## Au₂AgSn₂ intermetallic in No. 164
SOGGA results
DOS within ~0.2 eV of EF: 0.339 states/eV per atom

## vanadium hafnium tantalum oxide VHfTaO₆ in No. 102
PET-OMat-S (machine-learned potential) results
C44: 63.53 GPa
isotropic Poisson ratio (VRH): 0.321
longitudinal acoustic velocity (polycrystalline average): 6.371 km s⁻¹
transverse elastic wave velocity in the polycrystal: 3.275 km s⁻¹
θD^el: 477.8 K